{"compound": "Mn at the Σ13 (510)[001] symmetric tilt grain boundary in bcc Mo", "system": "substituting on the most compressed Mo site, one solute atom per 0.76 nm²", "method": "r2SCAN", "remark": "this method missed its lab check", "impurity segregation energy with respect to the substitutional position in bulk Mo (negative = attractive) [eV]": -0.18}